Computed values

At the PBE level, ScSi2NbO8 (space group I-4m2) (using the LuSi2NbO8 cell parameters) shows a calculated band-gap energy of 2.8 eV.